Simulation summary

Crystal & Case & Theory & Remark & Result \\
\hline
Pbcn Hf₀.₅Zr₀.₅O₂ (001) slab in vacuum (5 cation layers) & hkl relative to a 5.0 Å × 5.7 Å × 5.2 Å cell, alternating Hf and Zr cation planes, unpassivated & r2SCAN+rVV10 & not checked against measurements & mean bond length in cation plane 1 from each surface, averaged over both sides 2.025 angstrom; mean bond length in cation plane 2 from each surface, averaged over both sides 2.085 angstrom; mean bond length in cation plane 3 from each surface, averaged over both sides 2.093 angstrom \\
substrate-free HfO₂ film with a thickness of 6 cation layers, cut parallel to the (001) plane of the polar Pca21 crystal & polar axis c, with 2 × (OH⁻ added on the positive face and H⁺ added on the negative face) per 26 Å² cell, faces named by its polarization as cut & r2SCAN+rVV10 & not checked against measurements; the film left that phase as it relaxed, and what it became depends on the search & average bond length in cation layer 1 from the positive polar surface 2.105 angstrom; average bond length in cation layer 2 from the positive polar surface 2.124 angstrom; average bond length in cation layer 3 from the positive polar surface 2.124 angstrom; average bond length in cation layer 4 from the positive polar surface 2.124 angstrom; average bond length in cation layer 5 from the positive polar surface 2.124 angstrom; average bond length in cation layer 6 from the positive polar surface 2.105 angstrom \\
substrate-free ZrO₂ film with a thickness of 6 cation layers, cut parallel to the (001) plane of the polar Pca21 crystal & polar axis ∥ c, 2 (O → NH)/27 Å² on each face, +/− faces defined by as-cut P & r2SCAN+rVV10 & not checked against measurements; the film left that phase as it relaxed, and what it became depends on the search & average bond length in cation layer 1 from the positive polar surface 2.093 angstrom; average bond length in cation layer 2 from the positive polar surface 2.160 angstrom; average bond length in cation layer 3 from the positive polar surface 2.157 angstrom; average bond length in cation layer 4 from the positive polar surface 2.157 angstrom; average bond length in cation layer 5 from the positive polar surface 2.160 angstrom; average bond length in cation layer 6 from the positive polar surface 2.093 angstrom \\
a free-standing (001) film of 16 cation layers cut from rutile (P42/mnm) TiO2 & bare & r2SCAN+rVV10 & not checked against measurements & mean bond length in cation plane 1 from each surface, averaged over both sides 1.820 angstrom; mean bond length in cation plane 2 from each surface, averaged over both sides 1.929 angstrom; mean bond length in cation plane 3 from each surface, averaged over both sides 1.924 angstrom; mean bond length in cation plane 4 from each surface, averaged over both sides 1.942 angstrom; mean bond length in cation plane 5 from each surface, averaged over both sides 1.940 angstrom; mean bond length in cation plane 6 from each surface, averaged over both sides 1.947 angstrom \\